Simulation summary

HSE06 on r²SCAN geometries predicts that an O atom (bonded to 1 In, 1 Ga and 1 Zn; 2.65 Å from the defect) at an O vacancy (charge 0; the missing O was bonded to 1 In, 1 Ga and 1 Zn; nearest metals In at 1.6 Å, Ga at 1.7 Å, Zn at 1.8 Å, In at 3.7 Å and Zn at 4.0 Å) in low-density non-crystalline InGaZnO₄ (mass density 4.75 g/cm³) (remark: such values missed their lab check; a learned potential made the glass) has a quadrupole coupling C_Q of ¹⁷O of 5.65 MHz.